α-cristobalite SiO₂(101) with 4.9 Q3 silanols (single Si-OH) per nm², reaction O-H* + SiMe3(OEt) → O-SiMe3* + EtOH (first ligand exchange), 1.63 nm² cell
functional: rev-vdW-DF2//r2SCAN+rVV10
remark: not checked against measurements
adsorption energy before reaction (negative if bound): -0.82 eV
energy of reaction between isolated reactants and isolated products: -0.39 eV
reaction energy from separated reactants to adsorbed products, before desorption: -1.22 eV
desorption energy of the gaseous product: 0.83 eV

Si(111), with one H on each top Si atom, etch step H2O2(g) → H2O (near the surface, with no covalent bond to it) + O (on its neighbour Si and the site's own Si), with the surface's Si-Si (the named bond) parted (the first reaction of H2O2 near the Si-Si back bond of (*Si)2SiF2; once the site has reacted with 1 HF), 1.15 nm² cell
functional: rev-vdW-DF2//r2SCAN+rVV10
remark: not checked against measurements
adsorption energy before reaction (negative if bound): -0.27 eV
ΔE_rxn (separated reactants → product): -4.96 eV

otherwise hydrogen-covered germanium (110) surface, reaction SiH2I2(g) → SiH2I* + I* (dissociative adsorption) at two bonded surface atoms (bare Ge and bare Ge), 1.36 nm² cell
functional: r2SCAN+rVV10
remark: not checked against measurements
adsorption energy before reaction (negative if bound): -0.57 eV
reaction energy ΔE, separated reactants → product: -2.11 eV